Simulation summary

According to r²SCAN, Ni7SnAl4 in P-3m1 has an energy of formation of -0.39 eV per atom.

According to GGA-PBEsol, Ag2RuBr6 in R-3, rhombohedral (remark: doubtful: it includes the strain energy of another functional's geometry) has an energy of formation of -0.43 eV per atom.